Computed values

[r2SCAN+rVV10] (221)-oriented Cs3SbS3 surface (space group P213): γ_surf = 0.31 J m⁻²